First-principles data

We ran r2SCAN+U on Ba2CrOsO6 [P63mc] and found that its maximum on-site magnetic moment is 2.27 μ_B, its saturation magnetic polarisation J_s is 0.00 T and its min(E_non-FM) − E_FM is -271 meV per magnetic atom.